DFT results

gas-phase dissociative ionization e⁻ + pyridine → C5H4N (SMILES [c]1ccncc1) + H⁺ + 2 e⁻
functional: PBE0-D3(BJ)//ωB97X-D3(BJ)
thermochemical reaction threshold ΔE(0 K): 18.26 eV

Br adatom on Ru(0001) with 1 ML of fcc-site H, 0.99/nm² coverage
functional: r2SCAN+rVV10
remark: a bond of the surface opens
E_def(surface): 0.94 eV
interaction energy of the deformed adsorbate and surface: -3.37 eV
ΔEc,nl on adsorption (nonlocal dispersion term): -0.25 eV
change in zero-point vibrational energy on adsorption: 0.02 eV
harmonic wavenumber of the highest-frequency adsorbate mode: 186 cm^-1